compound; space group; system; functional; root-mean-square displacement of Ga along one axis at 298 K by r2SCAN [Å]
Ga2La; P6/mmm; element: Ga; r2SCAN, harmonic; 0.105
YGa2; P6/mmm; element: Ga; r2SCAN, harmonic; 0.100
CoGa3GeY; Cmcm; element: Ga; r2SCAN, harmonic; 0.09